First-principles data

Formula; Symmetry; Case; Functional; Remark; Result
BaNd2CoS5; I4/mcm; (001) surface, ending in half a plane of S over BaCo, from the bulk band edges; hybrid DFT (HSE06); 4f levels left out; electron affinity (EA) 4.57 eV
monoclinic HfO2; P21/c; Sn on Hf's site next to Ti on Hf's site; hybrid DFT (HSE06); -; "donor level (+1/0) above E_v 0.35 eV; donor level (+1/0) below E_c 5.34 eV; acceptor level (0/−1) above E_v 3.73 eV; acceptor level (0/−1) below E_c 1.96 eV; transition level (−1/−3) above E_v 4.64 eV; transition level (−1/−3) below E_c 1.05 eV"
BaMgO2; P4/nmm; Al on Mg's site, in the growth that favours it most; r²SCAN with HSE06 band edges; -; ΔH_f (E_F = E_VBM + E_g/2) -1.17 eV
bixbyite In2O3; -; pair made of substitutional C on the O site and substitutional W on the In site; DFT (r2SCAN); a level of C_O–W_In may be missing; "lowest energy found at a separation of 4.78 Å relative to the nearest-neighbor pair (charge state +1) 1.62 eV; lowest energy found at a separation of 4.98 Å relative to the nearest-neighbor pair (charge state +1) 2.02 eV"
Sr6Te3SeS2; C2/m; (131) face, top layer Sr6Te3SeS2, then Sr6Te3SeS2; r²SCAN+rVV10; -; specific surface energy 0.46 J/m2
Ag3TaTe4; P-43m; (111) surface, ending in 3 Ag over 4 Te, from the bulk band edges; r²SCAN+rVV10; -; electron affinity (EA) 4.42 eV
Ba4Sb6O19; I23; excess electron self-trapped as a small polaron; DFT (r2SCAN); no self-trapped carrier was found; self-trapping energy E_ST 0.00 eV
TaIrSi; Pnma; (100) face, top layer a half-occupied layer of Ta, then Ta and, on the other side, top layer a half-occupied layer of Ta, then Ir; DFT (r2SCAN); -; "surface energy averaged over both terminations 3.16 J/m2; mean direction-averaged surface stress (tensile positive) -0.2 N/m"
CdO; Fm-3m; Li on Cd's site, in the growth that favours it most; r²SCAN with HSE06 band edges; further charges may be stable; "formation energy in the +1 charge state with the Fermi level at the valence band maximum 1.77 eV; formation energy in the -1 charge state with the Fermi level at the valence band maximum 1.94 eV"
two-layer pseudowollastonite (CaSiO3); -; O self-interstitial; r²SCAN with HSE06 band edges; -; "number of unpaired electrons in the +2 charge state 0.00; number of unpaired electrons in the +1 charge state 1; number of unpaired electrons in the 0 charge state 0.00; number of unpaired electrons in the -2 charge state 0.00"
CsCdAsSe3; P21/c; Cd on Cs's site; r²SCAN+rVV10 with HSE06 band edges; -; "donor level (+1/0) above E_v 1.59 eV; donor level (+1/0) below E_c 1.24 eV; acceptor level (0/−1) above E_v 1.67 eV; acceptor level (0/−1) below E_c 1.16 eV"
Cd2Ge2AsP3; C2; (11-1) face, top layer P, then Ge, from the bulk band edges; DFT (r2SCAN); -; electron affinity (EA) 4.37 eV
Sr2CaWO6; I4/m; Sr on Ca's site; DD-RSH-CAM; The perfect crystal gains by a distortion that a defect or a carrier set off in another calculation, so it is probably unstable at 0 K, and these numbers are for the undistorted form; "double donor level (+2/+1) above E_v 1.72 eV; double donor level (+2/+1) below E_c 4.17 eV; donor level (+1/0) above E_v 2.21 eV; donor level (+1/0) below E_c 3.68 eV"
Sr2IrGe; R3m; -; r²SCAN+rVV10; -; atomic volume 32.5 Å3/atom
PtAs2; Pa-3; substitutional Ge on the As site; DD-RSH-CAM; -; "acceptor level (0/−1) above E_v 0.00 eV; acceptor level (0/−1) below E_c 0.37 eV"
Ag2CdSnSe4; I-42m; (001) surface, ending in half a plane of Ag over 2 Se, from the bulk band edges; hybrid DFT (HSE06); -; VBM depth below vacuum 5.51 eV